Calculations on a surface Co atom (bonded to H and 9 Co, and to Si of the adsorbate; 0.1 Å above the adsorbate-free surface's top heavy atom; one of 3 alike) beside reacted SiH3Cl (split into ClH2Si (on Co) and H (on Co)) on Co(0001) (clean surface) (coverage 1.19 per nm²) with PBEsol ΔSCF on r²SCAN+rVV10 geometries (remark: its lab check passed, but had no case like this; its calibration, in a metal, may not carry over; other products may be lower; about the mean of a spin-split line) yield a BE(Co 2p3/2) relative to the Fermi edge with single-line experimental calibration of 778.35 eV.